Q: What does r2SCAN+rVV10 give for triclinic Fr4Sb2S5 (No. 1)?
A: The mass per unit volume is 5.19 g/cc and the E_hull (compound itself excluded from the hull) is 40 meV atom⁻¹.

Task: estimate the r²SCAN result for GaSbO4 (I41md).
Answer: ε_elec from r2SCAN 4.06

Q: What does HSE06 give for orthorhombic LuHfTaO6 (No. 31)?
A: The atomic volume is 12 Å3/atom.

Task: estimate the r²SCAN result for rhombohedral RbSrCuC4 (No. 160).
Answer: calculated Eg^dir 2.83 eV